Simulation summary

La2STe2 (Cmc21); DFT-r2SCAN; theoretical smallest valence-to-conduction band gap at the same k-point: 1.593 eV
VBaAsO6 (P312); HISS; theoretical smallest valence-to-conduction band gap at the same k-point: 3.649 eV; directionally averaged hole effective mass (harmonic mean): 2.155 m₀
AuAgS2 (C2/m); DFT-HSE06; theoretical smallest valence-to-conduction band gap at the same k-point: 1.613 eV
Si3C2Ge(100) surface (Pmn21), thickness t = 9.3 Å; DFT-r2SCAN; theoretical smallest valence-to-conduction band gap at the same k-point: 0.603 eV